RuRhTe4 (P21/c) / r2SCAN+rVV10 / D(E) averaged from about 0.4 eV below to about 0.4 eV above EF: 0.507 states/eV per atom
RhIr3Ca2P4 (C222), P-site As (site 1 of 3), 1-in-12 replacement / HSE12s / D(E) averaged from about 0.4 eV below to about 0.4 eV above EF: 0.294 states/eV per atom